AlCu3 (Pmmn, No. 59), pair made of an oxygen interstitial and the copper vacancy, vacancy on the 4e Cu site, with the a axis shorter than b
functional: r2SCAN
remark: not checked against measurements; a lower pair with a displaced host atom isn't counted
relative formation energy of O (most stable site = 0) under extreme Cu-rich conditions, at which a native defect forms at no energy cost: 0.15 eV
relative formation energy of O (most stable site = 0) under extreme Al-rich conditions, at which a native defect forms at no energy cost: 0.08 eV
defect formation energy relative to the lowest-energy O site, with chemical potentials halfway between their extremes: 0.08 eV